Ca4BiSbO [Cmcm, #63]
functional: r²SCAN
mean distance from Bi to its 9 nearest neighbours: 3.323 Å